Computed values

## MgFeP2O7 (P-1)
r2SCAN+U results
maximum phonon frequency: 1252 1/cm
highest LO phonon frequency at Γ: 1251 1/cm
average phonon frequency ⟨ω⟩: 500 1/cm
Θ_D from the first moment of the phonon DOS: 959 K
widest phononic band gap: 190 1/cm
ZPE: 92.9 meV per atom

## MnPdAs (#189)
r2SCAN results
maximum phonon frequency: 240 1/cm
average phonon frequency ⟨ω⟩: 126 1/cm
Θ_D from the first moment of the phonon DOS: 242 K
widest phononic band gap: 15 1/cm
ZPE: 23.4 meV per atom
constant-volume specific heat capacity at 298 K: 0.305 J/g·K

## Cu₂HfTe₂Se (#12)
r2SCAN results
maximum phonon frequency: 224 1/cm
highest LO phonon frequency at Γ: 222 1/cm
average phonon frequency ⟨ω⟩: 129 1/cm
Θ_D from the first moment of the phonon DOS: 247 K
widest phononic band gap: 13 1/cm
ZPE: 23.9 meV per atom

## Cu₃PSe₃S (#8)
r2SCAN results
maximum phonon frequency: 424 1/cm
highest LO phonon frequency at Γ: 421 1/cm
average phonon frequency ⟨ω⟩: 178 1/cm
Θ_D from the first moment of the phonon DOS: 341 K
widest phononic band gap: 49 1/cm
ZPE: 33.0 meV per atom

## Nb₂BN (#63)
r2SCAN results
maximum phonon frequency: 740 1/cm
average phonon frequency ⟨ω⟩: 380 1/cm
Θ_D from the first moment of the phonon DOS: 728 K
widest phononic band gap: 82 1/cm
ZPE: 70.6 meV per atom
constant-volume specific heat capacity at 298 K: 0.353 J/g·K

## Cr₄GeS₈ (#216)
r2SCAN results
remark: may be too low, without LO-TO splitting
maximum phonon frequency: 395 1/cm

## Nb₄VS₈ (#194)
r2SCAN results
maximum phonon frequency: 415 1/cm
average phonon frequency ⟨ω⟩: 269 1/cm
Θ_D from the first moment of the phonon DOS: 516 K
widest phononic band gap: 22 1/cm
ZPE: 50.0 meV per atom
constant-volume specific heat capacity at 298 K: 0.411 J/g·K

## Rb₂AgCdBr₅ (#36)
r2SCAN+rVV10 results
maximum phonon frequency: 180 1/cm
average phonon frequency ⟨ω⟩: 87 1/cm
Θ_D from the first moment of the phonon DOS: 166 K
widest phononic band gap: 0 1/cm
ZPE: 16.1 meV per atom
constant-volume specific heat capacity at 298 K: 0.279 J/g·K

## EuCuSeF (P4/nmm)
r2SCAN results
maximum phonon frequency: 366 1/cm
highest LO phonon frequency at Γ: 366 1/cm
average phonon frequency ⟨ω⟩: 145 1/cm
Θ_D from the first moment of the phonon DOS: 278 K
widest phononic band gap: 19 1/cm
ZPE: 26.9 meV per atom

## Ta₂O₅ (#59)
r2SCAN results
maximum phonon frequency: 1027 1/cm
highest LO phonon frequency at Γ: 1007 1/cm
average phonon frequency ⟨ω⟩: 368 1/cm
Θ_D from the first moment of the phonon DOS: 706 K
widest phononic band gap: 0 1/cm
ZPE: 68.4 meV per atom

## Ag3Cu3P2S8 (P1)
r2SCAN results
maximum phonon frequency: 531 1/cm
highest LO phonon frequency at Γ: 527 1/cm
average phonon frequency ⟨ω⟩: 212 1/cm
Θ_D from the first moment of the phonon DOS: 407 K
widest phononic band gap: 76 1/cm
ZPE: 39.5 meV per atom

## Mg₂InMoO₆ (#1)
r2SCAN+U results
maximum phonon frequency: 798 1/cm
highest LO phonon frequency at Γ: 798 1/cm
average phonon frequency ⟨ω⟩: 370 1/cm
Θ_D from the first moment of the phonon DOS: 710 K
widest phononic band gap: 35 1/cm
ZPE: 68.9 meV per atom

## Ca2Y3Si3O13 (P63/m)
r2SCAN results
remark: has imaginary modes; may be too low, without LO-TO splitting
maximum phonon frequency: 1017 1/cm

## Li₂ZnGeS₄ (#7)
r2SCAN results
maximum phonon frequency: 446 1/cm
highest LO phonon frequency at Γ: 446 1/cm
average phonon frequency ⟨ω⟩: 252 1/cm
Θ_D from the first moment of the phonon DOS: 484 K
widest phononic band gap: 34 1/cm
ZPE: 46.9 meV per atom

## La2ZrSe5 (Pnma)
r2SCAN+rVV10 results
maximum phonon frequency: 249 1/cm
highest LO phonon frequency at Γ: 249 1/cm
average phonon frequency ⟨ω⟩: 135 1/cm
Θ_D from the first moment of the phonon DOS: 260 K
widest phononic band gap: 0 1/cm
ZPE: 25.2 meV per atom

## SrRu2O6 (P63/mcm)
r2SCAN results
maximum phonon frequency: 663 1/cm
average phonon frequency ⟨ω⟩: 360 1/cm
Θ_D from the first moment of the phonon DOS: 690 K
widest phononic band gap: 92 1/cm
ZPE: 66.9 meV per atom
constant-volume specific heat capacity at 298 K: 0.442 J/g·K

## Mg₄CdS₅ (#119)
r2SCAN results
maximum phonon frequency: 422 1/cm
highest LO phonon frequency at Γ: 422 1/cm
average phonon frequency ⟨ω⟩: 233 1/cm
Θ_D from the first moment of the phonon DOS: 448 K
widest phononic band gap: 23 1/cm
ZPE: 43.4 meV per atom

## Li₂ZnSnS₄ (#7)
r2SCAN results
maximum phonon frequency: 421 1/cm
highest LO phonon frequency at Γ: 421 1/cm
average phonon frequency ⟨ω⟩: 239 1/cm
Θ_D from the first moment of the phonon DOS: 458 K
widest phononic band gap: 43 1/cm
ZPE: 44.4 meV per atom

## Zr₂FePdBi₂ (#122)
r2SCAN results
maximum phonon frequency: 268 1/cm
highest LO phonon frequency at Γ: 267 1/cm
average phonon frequency ⟨ω⟩: 150 1/cm
Θ_D from the first moment of the phonon DOS: 287 K
widest phononic band gap: 15 1/cm
ZPE: 27.9 meV per atom

## LuScO3 (P63cm)
r2SCAN results
maximum phonon frequency: 712 1/cm
average phonon frequency ⟨ω⟩: 342 1/cm
Θ_D from the first moment of the phonon DOS: 657 K
widest phononic band gap: 0 1/cm
ZPE: 63.7 meV per atom
constant-volume specific heat capacity at 298 K: 0.363 J/g·K

## Y₃Ni₄B₄C₃ (#139)
r2SCAN results
maximum phonon frequency: 1276 1/cm
average phonon frequency ⟨ω⟩: 375 1/cm
Θ_D from the first moment of the phonon DOS: 719 K
widest phononic band gap: 302 1/cm
ZPE: 69.7 meV per atom
constant-volume specific heat capacity at 298 K: 0.457 J/g·K

## NiSnSbO₆ (#15)
r2SCAN+U results
maximum phonon frequency: 701 1/cm
highest LO phonon frequency at Γ: 697 1/cm
average phonon frequency ⟨ω⟩: 366 1/cm
Θ_D from the first moment of the phonon DOS: 702 K
widest phononic band gap: 0 1/cm
ZPE: 68.1 meV per atom

## layered double perovskite La₂CuSnO₆
r2SCAN results
maximum phonon frequency: 700 1/cm
average phonon frequency ⟨ω⟩: 298 1/cm
Θ_D from the first moment of the phonon DOS: 571 K
widest phononic band gap: 0 1/cm
ZPE: 55.4 meV per atom
constant-volume specific heat capacity at 298 K: 0.369 J/g·K

## defect chalcopyrite CdGa₂S₄
r2SCAN results
maximum phonon frequency: 390 1/cm
highest LO phonon frequency at Γ: 390 1/cm
average phonon frequency ⟨ω⟩: 216 1/cm
Θ_D from the first moment of the phonon DOS: 414 K
widest phononic band gap: 34 1/cm
ZPE: 40.1 meV per atom
experiment: CdGa2S4 (phase not stated): Debye temperature 394 K (100 K, calorimetric, effective value from heat capacity at the stated temperature)

## Bi₃O₅ (#12)
r2SCAN results
remark: has imaginary modes; may be too low, without LO-TO splitting
maximum phonon frequency: 552 1/cm

## Mn4RhS8 (C2/m)
r2SCAN results
remark: may be too low, without LO-TO splitting
maximum phonon frequency: 364 1/cm

## La₃IrO₇ (#63)
r2SCAN results
remark: has imaginary modes; may be too low, without LO-TO splitting
maximum phonon frequency: 656 1/cm

## CoPO₄ (#33)
r2SCAN+U results
maximum phonon frequency: 1158 1/cm
highest LO phonon frequency at Γ: 1158 1/cm
average phonon frequency ⟨ω⟩: 476 1/cm
Θ_D from the first moment of the phonon DOS: 913 K
widest phononic band gap: 294 1/cm
ZPE: 88.5 meV per atom

## BaMg₂Sb₂ (#139)
r2SCAN+rVV10 results
maximum phonon frequency: 309 1/cm
highest LO phonon frequency at Γ: 276 1/cm
average phonon frequency ⟨ω⟩: 141 1/cm
Θ_D from the first moment of the phonon DOS: 270 K
widest phononic band gap: 49 1/cm
ZPE: 26.1 meV per atom

## CdPtF₆ (#148)
r2SCAN results
maximum phonon frequency: 638 1/cm
highest LO phonon frequency at Γ: 636 1/cm
average phonon frequency ⟨ω⟩: 284 1/cm
Θ_D from the first moment of the phonon DOS: 544 K
widest phononic band gap: 213 1/cm
ZPE: 52.8 meV per atom

## LaGeBO₅ stillwellite (#144)
r2SCAN results
maximum phonon frequency: 1111 1/cm
highest LO phonon frequency at Γ: 1104 1/cm
average phonon frequency ⟨ω⟩: 464 1/cm
Θ_D from the first moment of the phonon DOS: 890 K
widest phononic band gap: 21 1/cm
ZPE: 86.2 meV per atom

## Sc2TiVO6 (R3)
r2SCAN+U results
maximum phonon frequency: 689 1/cm
highest LO phonon frequency at Γ: 661 1/cm
average phonon frequency ⟨ω⟩: 371 1/cm
Θ_D from the first moment of the phonon DOS: 713 K
widest phononic band gap: 0 1/cm
ZPE: 69.1 meV per atom